Computed values

(11$\bar{2}$0) CaHSbZn surface [R3m], 8.6 Å film; HSE06; ionisation energy: 4.6 eV
AsClSe [P2$_1$/m], two-dimensional crystal, 2 layers; HSEsol; ionisation energy: 6.5 eV
Cs2GeBr6 [Fm-3m], (110) surface, 15.1 Å film; PBEsol+D3; ionisation energy: 6.2 eV
(010) CdPb$_3$SSe$_3$ surface [Cm], 8.4 Å film; r2SCAN; ionisation energy: 5.0 eV
(101) O$_6$TiZr$_2$ surface [P4$_2$/mnm], 8.5 Å film; HISS; ionisation energy: 9.5 eV
(100) H$_2$Sr$_2$Te surface [I4/mmm], 12.3 Å film; mBEEF; ionisation energy: 2.5 eV
(010) ordered Ge$_{0.75}$Si$_{0.25}$ surface [P2$_1$/m], 11.8 Å film, hydrogen-capped; sX-LDA; ionisation energy: 4.7 eV
CsScS2 [P63/mmc], (11-20) surface, 9.6 Å film; HSE06; ionisation energy: 4.4 eV
(11$\bar{2}$0) CF$_2$N$_2$Sr$_2$ surface [P$\bar{3}$m1], 8.0 Å film; GAM; ionisation energy: 4.0 eV
MgZnTe2 [Pnma], (100) surface, 11.2 Å film; r2SCAN; ionisation energy: 5.8 eV
(100) CsCuSe surface [Cmcm], 5.4 Å film; r2SCAN+rVV10+SOC; ionisation energy: 2.2 eV
MgPdF6 [R-3], (10-10) surface, 4.3 Å film; r2SCAN+D3(BJ)-ATM; ionisation energy: 8.7 eV
ordered MoSe$_{1.6}$Te$_{0.4}$, neutral Se vacancy defect (Vac$_{\mathrm{Se}}$) (site 7 of 8) in a sheet, 30-atom cell; HSE06@PBE; ionisation energy: 5.3 eV
(110) dipotassium peroxide surface [Cmce], 9.6 Å film; SCAN+rVV10; ionisation energy: 2.4 eV
(11$\bar{2}$0) AgAuK$_2$Te$_2$ surface [P$\bar{6}$m2], 4.7 Å film; r2SCAN+D4+SOC; ionisation energy: 4.1 eV
CoAl2TeO8 [Cmmm], (010) surface, 9.5 Å film; r2SCAN; ionisation energy: 7.6 eV
(100) ordered PbSe$_{0.5}$Te$_{0.5}$ surface [Pmn2$_1$], 9.1 Å film; HSE06; ionisation energy: 4.9 eV
PS$_2$SeZn, neutral Se antisite on the S site (Se$_{\mathrm{S}}$) in a sheet, 30-atom cell; HSE06; ionisation energy: 6.4 eV
Ag2Al2SSe3 [C2], (100) surface, 16.3 Å film; HSE06; ionisation energy: 6.9 eV
(100) GeO$_8$TiZr$_2$ surface [Cmmm], 9.9 Å film; PBEsol; ionisation energy: 7.6 eV
ordered WS$_{1.4}$Se$_{0.6}$, Te-on-S substitution (Te$_{\mathrm{S}}$) (site 3 of 7) in a sheet, 1 in 14; HSE06 (remark: doubtful); ionisation energy: 5.8 eV
(110) Ba$_4$OP$_2$ surface [Cmce], 13.0 Å film; HSE06; ionisation energy: 2.6 eV
NaCrF6 [Fm-3m], (001) surface, 4.1 Å film; PBEsol; ionisation energy: 7.1 eV
(100) SScSe surface [P$\bar{1}$], 14.9 Å film; SOGGA; ionisation energy: 4.6 eV
(111) Br$_6$Rb$_2$Zr surface [Fm$\bar{3}$m], 6.1 Å film; r2SCAN; ionisation energy: 6.7 eV
arsenic dioxide, two-dimensional crystal; r2SCAN; ionisation energy: 9.0 eV
(0001) trigonal tellurium surface [P3$_1$21], 11.9 Å film; WC; ionisation energy: 5.3 eV [expt.: Te (P3121): ionisation energy 4.9 eV (photoemission threshold)]
stishovite (silicon(IV) oxide), (110) surface, 8.9 Å film; HSE06; ionisation energy: 9.0 eV [expt.: SiO2 (amorphous): ionisation energy 9.4 eV]
(0001) bismuth sulphide surface [R$\bar{3}$c], 9.3 Å film; r2SCAN+D4; ionisation energy: 4.9 eV
Pt$_2$SSe$_7$Sn$_2$ [Cm], two-dimensional crystal, 2 layers; HSE06 (remark: doubtful); ionisation energy: 6.2 eV
(100) SSe$_2$Zn$_3$ surface [I$\bar{4}$m2], 7.8 Å film; r2SCAN+D4; ionisation energy: 6.0 eV
(11$\bar{2}$0) O$_6$Pb$_2$RuTa surface [R$\bar{3}$], 5.6 Å film; PBEsol; ionisation energy: 4.1 eV